DFT results

According to r2SCAN meta-GGA, monoclinic LaSeS [P21/c] has an average volume per atom of 24.6 Å³/atom.
As measured, HoSF (P4/nmm) has a density of 7.46 g/cm³ (tetragonal PbFCl type, X-ray density). According to DFT (PBE), PbFCl-type HoSF has a density ρ of 7.40 g cm⁻³ and an energy relative to the most stable decomposition products of 8 meV per atom.
At the r2SCAN meta-GGA level, orthorhombic Ba2InBSe5 [Pmc21] shows a magnetic moment per atom of 0.00 μ_B/atom.
According to r2SCAN meta-GGA, Li3VS4 [I-42m] (remark: the crystal is unstable) has a negative of the reaction energy for O2 uptake of 5.24 eV per molecule.
According to a fit to the RPA's screening (on r2SCAN's bands), orthorhombic BiAlSe3 [Ama2] has a screening parameter of 1.14 Å⁻¹.
At the r2SCAN meta-GGA level, orthorhombic ThTi2N4 [Pnma] shows a magnetic moment per atom of 0.00 μ_B/atom.
At the r2SCAN+rVV10 level, orthorhombic CsLiTiS3 [Cmcm] shows a formation energy from the elements of -1.60 eV per atom.
According to r2SCAN meta-GGA, hexagonal chromium dinitride [P63/mmc] has an average volume per atom of 7.8 Å³/atom.
At the r2SCAN+rVV10 level, monoclinic TlAl3Te5 [Cm] shows a density ρ of 4.99 g cm⁻³, an energy relative to the most stable decomposition products of 50 meV per atom and a cohesion energy of 3.39 eV per atom.
According to r2SCAN+U, orthorhombic Ca2CoFeO5 [Ima2] has a density ρ of 4.12 g cm⁻³ and an energy relative to the most stable decomposition products of 27 meV per atom.
Experiment gives Hf0.5Ti0.5O2 (orthorhombic, Pbcn) an optical gap of 3.42 eV (film, annealed, indirect allowed transition, XPS Hf:Ti 0.38:0.62, optical absorption). According to HSE06 hybrid DFT, orthorhombic ordered Hf0.5Ti0.5O2 [Pnc2] (non-spin-polarized) has a computed energy band gap of 4.91 eV.
According to r2SCAN linear response, Monte Carlo, cubic CsFeO2 has an AFM transition temperature T_N from linear-response Jij of 1153 K.
At the a study of an altermagnet's splitting in HSE06 (with r2SCAN's k-mesh correction) level, Sr2Cu(OH)6 [P21/c] (remark: from a coarse k-mesh) shows a mean AM spin splitting at the HSE06 level of 0.020 eV.
At the HSE06 hybrid DFT level, Fe2IrTcO8 [P2] shows a maximum local magnetic moment of 3.91 Bohr magnetons, a magnetic polarization J of 0.00 T and a ferromagnetic stabilization energy relative to the lowest competing magnetic order of -95 meV per magnetic atom.
At the r2SCAN meta-GGA level, tetragonal LiZnAl4As5 [I-4] shows a formation energy from the elements of -0.59 eV per atom.
According to r2SCAN meta-GGA, rhombohedral Nb7Cu [R-3m] has an average volume per atom of 17.4 Å³/atom.